r2SCAN+rVV10 predicts that P63/mmc GaSe(0001) on P-3m1 HfS2(0001) has a W<sub>sep</sub> of 0.290 J m-2, a minimum distance across the interface d<sub>min</sub> of 3.71 Å and an interfacial dipole shift of -0.0321 eV.
r2SCAN+rVV10 predicts that a Pt(100)/TaP(103) junction, lattice match 2 has a W<sub>sep</sub> of 4.17 J m-2, a minimum distance across the interface d<sub>min</sub> of 2.24 Å and a work function difference (Pt minus TaP) of 0.874 eV.
r2SCAN+rVV10 predicts that an Ag<sub>2</sub>BaGeS<sub>4</sub>(001)/PbSe(100) junction has a W<sub>sep</sub> of 0.392 J m-2, a minimum distance across the interface d<sub>min</sub> of 2.95 Å and an interfacial dipole shift of 0.350 eV.
r2SCAN+rVV10 predicts that a MoB<sub>2</sub>(10-11)/RuO<sub>2</sub>(100) junction has a W<sub>sep</sub> of 4.43 J m-2, a minimum distance across the interface d<sub>min</sub> of 1.38 Å and a work function difference (MoB<sub>2</sub> minus RuO<sub>2</sub>) of -0.606 eV.
r2SCAN+rVV10 gives a SrAg<sub>5</sub>(0001)/Ag(111) junction a W<sub>sep</sub> of 2.08 J m-2, a minimum distance across the interface d<sub>min</sub> of 2.83 Å and a work function difference (SrAg<sub>5</sub> minus Ag) of -0.315 eV.
r2SCAN+rVV10 gives a Ti(0001)/AlB<sub>2</sub>(0001) junction a W<sub>sep</sub> of 7.30 J m-2, a minimum distance across the interface d<sub>min</sub> of 2.39 Å and a work function difference (Ti minus AlB<sub>2</sub>) of -1.49 eV.
r2SCAN+rVV10 gives a CaO(100)/GaBO<sub>3</sub>(10-14) junction a W<sub>sep</sub> of 0.717 J m-2, a minimum distance across the interface d<sub>min</sub> of 1.89 Å and an interfacial dipole shift of -1.51 eV.
r2SCAN+rVV10 gives a cubic CdSe(110)/SrH<sub>2</sub>(011) junction a W<sub>sep</sub> of 1.18 J m-2, a minimum distance across the interface d<sub>min</sub> of 1.88 Å and an interfacial dipole shift of 1.65 eV.